PBE predicts that CSi7 (No. 146) has a density of states N(E) averaged over approximately EF ± 0.2 eV of 0.139 states/eV per atom.
PBE gives Zn2PbP2 (No. 115) a density of states N(E) averaged over approximately EF ± 0.2 eV of 0.468 states/eV per atom.
PBE+D3(BJ) gives Se (No. 12) (remark: doubtful) a density of states N(E) averaged over approximately EF ± 0.2 eV of 0.157 states/eV per atom.
PBEsol predicts that BaNiS2 (No. 129) (remark: doubtful) has a density of states N(E) averaged over approximately EF ± 0.2 eV of 0.496 states/eV per atom.
LDA gives SnMoTe4 (No. 156) a density of states N(E) averaged over approximately EF ± 0.2 eV of 0.658 states/eV per atom.
LDA predicts that PbWS2Se2 (No. 10) (+1.6% strain applied along the [001] axis) (remark: doubtful) has a density of states N(E) averaged over approximately EF ± 0.2 eV of 0.373 states/eV per atom.
PBEsol predicts that SrCaRu2O6 (No. 44) has a density of states N(E) averaged over approximately EF ± 0.2 eV of 0.539 states/eV per atom, a spin polarization near the Fermi level of -23.10 % and a highest spin magnetic moment among all atomic sites of 0.956 Bohr magnetons.
LDA (VWN) predicts that Cu2CoAl (No. 156) has a density of states N(E) averaged over approximately EF ± 0.2 eV of 0.751 states/eV per atom, a Fermi velocity averaged over the Fermi surface of 3.237 10⁵ m/s and a spin polarization near the Fermi level of -33.52 %.
PBE gives a sheet of ZrTe2 a density of states N(E) averaged over approximately EF ± 0.2 eV of 0.297 states/eV per atom and a mean 2D Young's modulus of 40.75 N/m.
PBE predicts that TaWS4 (No. 187) ((0001) in-plane biaxial strain of +2%) has a density of states N(E) averaged over approximately EF ± 0.2 eV of 0.399 states/eV per atom.
PBEsol predicts that Li2MnCoP2 (No. 115) has a density of states N(E) averaged over approximately EF ± 0.2 eV of 0.542 states/eV per atom.
r2SCAN gives HfN (No. 194) a density of states N(E) averaged over approximately EF ± 0.2 eV of 0.247 states/eV per atom.
PBEsol gives In4NPAs2 (No. 160) a density of states N(E) averaged over approximately EF ± 0.2 eV of 0.094 states/eV per atom.
rSCAN gives hcp Cu a density of states N(E) averaged over approximately EF ± 0.2 eV of 0.309 states/eV per atom and a Fermi velocity averaged over the Fermi surface of 10.29 10⁵ m/s.
LAK gives ordered Zr0.5Ti0.5Si2 (No. 38) ((001) in-plane biaxial strain of +1%) a density of states N(E) averaged over approximately EF ± 0.2 eV of 0.215 states/eV per atom.
PBEsol predicts that delta′-Ti2N has a density of states N(E) averaged over approximately EF ± 0.2 eV of 0.421 states/eV per atom.